DFT results

Crystal	Symmetry	System	Functional	Atomic volume [Å³/atom]
Hf3Zr2N5	C2/m	+3% biaxial strain in the (001) plane	DFT-PBE	12